Computed values

At the DFT-HSE06 level, Li3MnO3 in P42/mnm shows a calculated band gap of 4.0 eV.
According to Meep, on r2SCAN+rVV10, half-Heusler NiSbTi has a contrast of the mask's dense lines of 93.8 % and a mask's difference in best focus between two pitches of 7.1 nm.
At the DFT-HSE06 level, AsLaO3 in #11 shows a calculated least direct gap of 3.97 eV, a density of 6.16 g/cm³ and an energy above competing phases of 13 meV/atom.
At the r2SCAN+rVV10 level, O3Rb in #4 shows a volume of 17 Å³/atom.